First-principles data

Formula & Symmetry & Functional & Result \\
\hline
Ni6GaSe2 & I4mm & r²SCAN + spin-orbit coupling & anisotropy constant K 0.0073 MJ/m³; magnetocrystalline anisotropy (MCA) 0.0018 meV per magnetic atom \\
CoRhPt6 & #123 & r²SCAN + spin-orbit coupling & anisotropy constant K 1.24 MJ/m³; magnetocrystalline anisotropy (MCA) 0.91 meV per magnetic atom; anisotropy field 5.9 T; magnetic hardness parameter √(K/(μ₀M_s²)) 2.35; BH_max limit 56 kJ/m³ \\
La3MnAlS7 & #173 & r²SCAN + spin-orbit coupling & anisotropy constant K -0.078 MJ/m³; magnetocrystalline anisotropy (MCA) -0.13 meV per magnetic atom \\
VCrB3 & #63 & r²SCAN + spin-orbit coupling & anisotropy constant K 0.0037 MJ/m³; magnetocrystalline anisotropy (MCA) 0.0009 meV per magnetic atom \\
Co2Ni5Ir2 & #2 & r²SCAN + spin-orbit coupling & anisotropy constant K 3.65 MJ/m³; magnetocrystalline anisotropy (MCA) 0.34 meV per magnetic atom; anisotropy field 9.4 T; magnetic hardness parameter √(K/(μ₀M_s²)) 2.20; BH_max limit 188 kJ/m³ \\
TiMnRuIr & #216 & r²SCAN + spin-orbit coupling & anisotropy constant K -0.77 MJ/m³; magnetocrystalline anisotropy (MCA) -0.28 meV per magnetic atom \\
Nb6FeP2 & #189 & r²SCAN + spin-orbit coupling & anisotropy constant K 0.17 MJ/m³; magnetocrystalline anisotropy (MCA) 0.15 meV per magnetic atom \\
Hf2VAuN & #123 & r²SCAN + spin-orbit coupling & anisotropy constant K -0.47 MJ/m³; magnetocrystalline anisotropy (MCA) -0.23 meV per magnetic atom \\
La2Co3Ru & #8 & r²SCAN + spin-orbit coupling & anisotropy constant K 0.27 MJ/m³; magnetocrystalline anisotropy (MCA) 0.060 meV per magnetic atom \\
MgCrF5 & #14 & r²SCAN + spin-orbit coupling & anisotropy constant K 0.042 MJ/m³; magnetocrystalline anisotropy (MCA) 0.022 meV per magnetic atom \\
Mn2AlSi & #47 & r²SCAN + spin-orbit coupling & anisotropy constant K 0.21 MJ/m³; magnetocrystalline anisotropy (MCA) 0.033 meV per magnetic atom \\
MnNiGa2 & P4/mmm & r²SCAN + spin-orbit coupling & anisotropy constant K 0.43 MJ/m³; magnetocrystalline anisotropy (MCA) 0.14 meV per magnetic atom \\
Zr2CrSi2 & C2/m & r²SCAN + spin-orbit coupling & anisotropy constant K 0.22 MJ/m³; magnetocrystalline anisotropy (MCA) 0.12 meV per magnetic atom \\
Sc2CoCu2 & I4/mmm & r²SCAN + spin-orbit coupling & anisotropy constant K -0.013 MJ/m³; magnetocrystalline anisotropy (MCA) -0.0063 meV per magnetic atom \\
WCrIr6 & #187 & r²SCAN + spin-orbit coupling & anisotropy constant K -4.34 MJ/m³; magnetocrystalline anisotropy (MCA) -3.1 meV per magnetic atom \\
MnRh5 & P4/mmm & r²SCAN + spin-orbit coupling & anisotropy constant K -0.27 MJ/m³; magnetocrystalline anisotropy (MCA) -0.14 meV per magnetic atom \\